First-principles data

r2SCAN meta-GGA gives Ti2Nb3O7(PO4)3 [P2/c] a magnetic moment of 0.0 μB per atom.

HSE06+D3 gives CsGaAl2As2Te2 [I-4m2] a volume of 28 Å³ per atom.

DFT (PBEsol) gives tetragonal Nb5Ge3 a volume of 16 Å³ per atom.

a learned potential, on slabs that it relaxed and DFT didn't gives BaPtO3 [Pbca] a mean surface energy of the equilibrium shape, from slabs that a learned potential relaxed and DFT didn't of 0.89 J/m², a share of the equilibrium shape on its main form of face, from slabs that a learned potential relaxed and DFT didn't of 48 %, a flatness of the equilibrium shape, from slabs that a learned potential relaxed and DFT didn't of 1.05, an elongation of the equilibrium shape, from slabs that a learned potential relaxed and DFT didn't of 2.94 and a sphericity of the equilibrium shape, from slabs that a learned potential relaxed and DFT didn't of 0.81.

DD-r2SCANH predicts that CaAl2SiC3 [P6_3mc] has an excess of the least direct gap over the band gap by DD-r2SCANH of 0.84 eV.

HSE06 hybrid DFT gives Cs2MgCl4 [I4/mmm] a calculated band gap of 6.3 eV.

r2SCAN meta-GGA gives the neutral N vacancy (V_N) in MgB2N2 [R-3m] (in the nitrogen-rich limit) a formation energy of 6.0 eV.

r2SCAN+rVV10 gives Zn2GeSiP4 [I-4] a calculated band gap of 1.4 eV.

r2SCAN meta-GGA gives CsCuAl2Hf4N8 [P-3m1] a density of 8.52 g/cm³, an energy above competing phases of 64 meV/atom, a cohesive energy of 6.17 eV/atom and a states at Fermi level of 0.07 per eV per atom.

r2SCAN meta-GGA gives Ba2PdGa [P2_1/m] a magnetic moment of 0.0 μB per atom.

r2SCAN meta-GGA predicts that the (11-20) surface plane of Li6CuAl2 [R-3m] has a work function of 3.0 eV.

RPBE predicts that the (10-10) surface plane of Pd3Tl [P6_3/mmc] has an adsorption energy of O by RPBE of 1.97 eV, an adsorption energy of OH by RPBE of 1.04 eV and an adsorption energy of O less that of OH by RPBE of 0.93 eV.